* orthorhombic AlCaGaSe4 (Cmcm): DFT-PBEsol largest normal-mode wavenumber at the simulation cell's Brillouin-zone center 382.6 cm^-1